DFT results

According to binary-encounter-Bethe (BEB) theory on Hartree-Fock orbitals with an ωB97M-V threshold, gaseous BBrI (name: bromoiodoboron) (remark: not checked against measurements) has a total electron impact ionisation cross-section at 70 eV of 10.8 Å², a total electron impact ionisation cross-section at 100 eV of 9.96 Å², a total electron impact ionisation cross-section at 200 eV of 7.32 Å², a total electron impact ionisation cross-section at 500 eV of 4.05 Å² and a total electron impact ionisation cross-section at 1000 eV of 2.39 Å².
At the HSE06 + one-dimensional multiphonon theory level, a single vacancy (VC) in C (space group Fd-3m, no. 227) (net spin 3 μB at charge -1 and 2 μB at charge -2) (remark: from an extrapolated curve; other routes probably dominate; such values missed their lab check badly, and real capture can be far faster) shows an electron capture cross-section σ$_{n}$ at 300 K via direct multiphonon emission, defect charge q = -1 before capture of 6.3e-21 cm², an electron capture cross-section σ$_{n}$ at 150 K via direct multiphonon emission, defect charge q = -1 before capture of 5.8e-22 cm², an electron capture cross-section σ$_{n}$ at 450 K via direct multiphonon emission, defect charge q = -1 before capture of 2.4e-20 cm², a nonradiative electron capture coefficient at 300 K, direct multiphonon emission, for a center initially in charge state -1 of 1.1e-13 cm³/s and an E$_{σ}$ for electron capture near 300 K, initial charge state q = -1 of 0.09 eV.
According to scalar-relativistic r2SCAN, an isolated neutral C–Y atom pair (lowest electronic state found, classical scattering by the repulsive part of the potential, by centre-of-mass energy) (remark: not checked against measurements) has an elastic momentum-transfer cross section Q$_{m}$ at 100 eV of 2.48 Å², an elastic momentum-transfer cross section Q$_{m}$ at 300 eV of 1.45 Å², an elastic momentum-transfer cross section Q$_{m}$ at 1000 eV of 0.662 Å² and an elastic momentum-transfer cross section Q$_{m}$ at 3000 eV of 0.285 Å².
According to scalar-relativistic r2SCAN, an isolated neutral Se–Nb atom pair (lowest electronic state found, spin-unrestricted) has an excess of α over β electrons at an interatomic distance of 0.7 Å of 1, an excess of α over β electrons at an interatomic distance of 0.8 Å of 1, an excess of α over β electrons at an interatomic distance of 0.9 Å of 1, an excess of α over β electrons at an interatomic distance of 1 Å of 1, an excess of α over β electrons at an interatomic distance of 1.1 Å of 1 and an excess of α over β electrons at an interatomic distance of 1.2 Å of 3.
According to r2SCAN+rVV10, GaN(0001) with every outermost Ga singly capped (OH:H$_{2}$O = 3:1), after adsorptive uptake of 1.0 HCl nm⁻² (1.05 nm² cell) (remark: from a provisional projection; the polar slab has an unscreened field; the starting surface has a lower form) has a ⟨ICOHP⟩ of H–O bonds, added H bound to 1 O of -9.04 eV and an ICOBI bond index of the H–O bonds, averaged over added H with O coordination number 1 of 0.72.
At the ωB97X-D3(BJ) level, gaseous SbCl2(OMe)⁻ (doublet, anion of: dichloro(methoxo)antimony) shows a zero point energy (ZPE) of 1.172 eV, a harmonic wavenumber of the lowest-frequency vibration of 33 1/cm and a highest harmonic frequency ω$_{max}$ of 3071 1/cm.
At the transition-state theory on optB88-vdW//r2SCAN+rVV10 level, the reaction WCl5 → WCl4* + Cl* at a full inhibitor layer of aniline (bound by aniline → C6H6N* + ½ H2; 4.5 per nm²) on pristine (100) surface of TiN (1.78 nm² cell, gas at 10 Pa) (remark: not checked against measurements; from a constrained structure, not a true saddle; its electronic state is in doubt; the adsorbed precursor is ionized, so this holds only at about one per cell; the top may be a constrained point on the way into the layer; with estimated vibrations) shows a decadic logarithm of the rate coefficient in s⁻¹ for reaction out of the adsorbed state at 400 °C of 0.8.
At the DD-PBE0 on HSE06 geometries level, a complex of a gallium monovacancy and nitrogen substituting for arsenic (VGa–NAs) in zinc-blende GaAs (charge -2, spin 1/2, about C1 symmetry, nucleus: Ga with 4 As at 2.47 to 2.50 Å, 5.77 Å from the atom with the most spin) (remark: the isotropic part lacks core polarization) shows an isotropic hf interaction constant a of ⁶⁹Ga of 41.5 MHz and an anisotropic part (A∥ − a$_{iso}$)/2 of the ⁶⁹Ga hyperfine interaction of 10.1 MHz.
At the ωB97M-V//ωB97X-D3(BJ) level, the gas-phase dissociation HNsBu2⁺ → NsBu2⁺ (rearranged) + H (parent molecule: di-sec-butylamine) (remark: not checked against measurements) shows an energy of dissociation at 0 K of 0.80 eV.
At the r2SCAN on r2SCAN+rVV10 geometries level, a C atom (in C9H23HfN3; bonded to 2 H, N and C; one of 2 alike) of the adsorbed product of the step O-Hf(NEtMe)3* + H → O-Hf(NEtMe)2(NMeCHMe)* + H2 (earlier: Hf(NEtMe)4 binds at O-H and loses NEtMe as HNEtMe) on α-cristobalite SiO$_{2}$(101) with 4.9 Q³ silanols/nm² (coverage 0.61 per nm²) (remark: the product may have lower forms) shows a ground-state QTAIM charge of C of 0.46 e, a Bader charge of C with the core hole (hole charge included) of -0.72 e, a Bader electrons gained by the adsorbate upon core-hole creation (overestimates the charge transfer) of 0.07 and a full span of initial-state C 1s XPS shifts within the set of like atoms (highest − lowest) of 0.20 eV.
At the r2SCAN+rVV10 level, an isolated slab of 4 cation layers cleaved from bulk rutile TiO$_{2}$ (P42/mnm) along the (110) plane (bare) (remark: not checked against measurements) shows an average bond distance in metal layer 1 counting inward from the surface (mean of top and bottom) of 1.916 Å and an average bond distance in metal layer 2 counting inward from the surface (mean of top and bottom) of 1.939 Å.
At the LDA level, HfO$_{2}$:Ti (12.5 cat%) in the monoclinic P21/c phase (clamped to the polar phase's (001) plane at +2% biaxial strain, in its own lowest orientation, one quasi-random Hf28Ti4O64 cell) (remark: not checked against measurements) shows a ⟨ε^S⟩, static relative permittivity of 19.3, a static out-of-plane κ at fixed strain, long and twofold axes in the film plane of 22.7, a direction-averaged optical permittivity of 5.25, a lowest principal clamped static permittivity ε^S of 15.6, an intermediate principal static κ at fixed strain of 19.7 and a largest principal low-frequency dielectric constant, clamped (fixed strain) of 22.7.
At the r2SCAN-D4//ωB97X-D3(BJ) level, electron ionization of gaseous FeI with loss of a neutral iodine atom to leave Fe⁺ + 2e⁻ (remark: not checked against measurements; includes a large, rough spin-orbit shift; a ground state's spin is unsure) shows a 0 K thermochemical threshold energy of 10.32 eV.
At the ωB97M-V//ωB97X-D3(BJ) level, the gas-phase ion-pair formation e⁻ + Te(OH)(OiPr) → Te(OH)⁻ + OiPr⁺ (rearranged) + e⁻ (remark: not checked against measurements) shows a 0 K thermochemical threshold energy of 6.18 eV.
At the r2SCAN-D4//PBE0-D3(BJ) level, the gas-phase reaction Al(CH2CHCH2)(CH3)2 → Al(CH2CHCH)(CH3) + CH4 (remark: the same calculation in ωB97M-V missed its lab check on main-group barriers) shows a one-step enthalpy of activation, 298 K of 193.7 kJ mol⁻¹.
According to B2GP-PLYP-D3(BJ)//ωB97X-D3(BJ), the gas-phase dissociative electron attachment e⁻ + InMe2(AsH3) → InMe(AsH3)⁻ + CH3 (remark: not checked against measurements) has a 0 K thermochemical threshold energy of 0.95 eV.
According to r2SCAN + Boltzmann transport with a constant relaxation time, NbSiAs (space group P4/nmm) (r2SCAN structure) (remark: this method missed its lab check on Hall coefficients for a constant mean free path; the mean Hall coefficient's sign depends on the scattering that is assumed) has an ordinary Hall coefficient R$_{0}$ at 295 K in a weak field parallel to a (negative for electron-like carriers) of -11.9 ×10⁻¹⁰ m³/C, an ordinary part of the weak-field Hall coefficient at 295 K for H//c (R$_{H}$ < 0 if electron-like) of -12.4 ×10⁻¹⁰ m³/C and a low-field ordinary Hall constant at 295 K, averaged over field directions (positive if hole-like) of -12.1 ×10⁻¹⁰ m³/C.
According to r²SCAN, tetragonal (P42/nmc) Hf0.5Zr0.5O2 with Yb on 12.5% of the cation sites and compensating vacancies on 3.12% of the O sites (stress-free, one quasi-random Hf14Zr14Yb4O62 cell) (remark: not checked against measurements; the tetragonal cell is distorted, and is tetragonal only on average) has a direction-averaged optical permittivity of 4.78.
At the DD-RSH-CAM level, Zn on Y's site in YAG (Y3Al5O12) (space group Ia-3d) shows a minimum Zn–O interatomic distance in charge state +3 of 1.98 Å, a Zn displacement from the ideal lattice site, charge state +3 of 0.74 Å, a minimum Zn–O interatomic distance in charge state +2 of 2.00 Å, a Zn displacement from the ideal lattice site, charge state +2 of 0.64 Å, a minimum Zn–O interatomic distance in charge state +1 of 2.01 Å and a Zn displacement from the ideal lattice site, charge state +1 of 0.67 Å.
At the HSE06 on r2SCAN geometries level, a Zn atom (bonded to 4 O; 3.26 Å from the defect) at an O vacancy holding two H (charge +2; as one H on metal and a hydroxyl; the missing O was bonded to 1 In and 2 Ga; nearest metals Ga at 1.9 Å, Ga at 2.1 Å, In at 2.3 Å, Zn at 2.9 Å and Zn at 3.1 Å) in amorphous InGaZnO4 (remark: such values missed their lab check; a learned potential made the glass; includes a lasting rearrangement of the glass) shows a ⁶⁷Zn quadrupolar coupling constant C_Q of 23.7 MHz.
According to harmonic transition-state theory on optB88-vdW//rev-vdW-DF2, Mo(N(CH$_{3}$)$_{2}$)4* → Mo(CH$_{3}$NCH$_{2}$)(N(CH$_{3}$)$_{2}$)3* + H* on C-precovered Mo(110) (9.1 C/nm²) (1.75 nm² cell) (remark: the same calculation in rev-vdW-DF2 missed its lab check on clean surfaces' barriers; the surface itself rearranges; the layer rearranges into a lower form than its reference; it may split as it lands; the layer has a lower arrangement that the search missed; counts from the reactant's rearranged layer; may include a further rebuilding of the surface) has a log10 of the forward rate coefficient in s⁻¹ at 200 °C of 4.4, a log10 of the forward rate coefficient in s⁻¹ at 300 °C of 5.9 and a log10 of the forward rate coefficient in s⁻¹ at 400 °C of 6.9.
According to LAK on r2SCAN geometries, Hf-substituted beta-Ga$_{2}$O$_{3}$ (C2/m, Ga-site fraction 2.5%, dopant concentration 9.5×10²⁰ cm⁻³) (periodic array of neutral dopants, site beside 6 O, at the undoped r2SCAN lattice, no spin-orbit coupling) (remark: not checked against measurements) has an avg. energy of the Hf d level in the CB (vs. VBM) of 6.06 eV, a minimum energy E$_{min}$ of the Hf d-derived band in the CB (vs. VBM) of 5.55 eV, an upper limit of the conduction-band Hf d level above the valence band maximum (VBM) of 6.53 eV, an occupancy of the Hf d level in the conduction band of 0.0 % and a Hf contribution to the Hf d-derived level in the conduction band of 53 %.
At the scalar-relativistic PBE0 level, an isolated pair of neutral Ar and Cd atoms (lowest electronic state found, spin-unrestricted) (remark: the basis may hold a barely bound electron too tightly; unlike r2SCAN's) shows an excess of α over β electrons at an interatomic distance of 0.45 Å of 2.
At the LAK level, Zr$_{3}$AlN (space group Cmcm, no. 63) (r2SCAN structure, axes a < c < b) shows a Fermi velocity averaged over the Fermi surface of 4.69 ×10⁵ m/s.